formula & symmetry & case & theory & result \\
\hline
ScCd₄ & I4/m & ε_[001] = -3%, uniaxial & MACE-MPA-0 (machine-learned potential) & E(ε) − E(0) 2.218 meV atom⁻¹; uniaxial stress σ (positive in tension) -0.975 GPa \\
Sb₂S₃ & C2/m & ε_biax = -1.5% in the (001) plane & r²SCAN+D3(BJ) & E(ε) − E(0) 2.361 meV atom⁻¹; direction-averaged in-plane stress σip (positive for tension) -0.988 GPa \\